DFT results

1. cubic rubidium hydride (RbH) (Pm-3m): DFT-PBEsol (remark: without LO-TO splitting) highest phonon wavenumber at q = 0 (without LO–TO splitting) 394 cm^-1
2. Ti3Fe2Zn (P4/mmm), at 7.5 GPa: DFT-r2SCAN (remark: without LO-TO splitting) highest phonon wavenumber at q = 0 (without LO–TO splitting) 373 cm^-1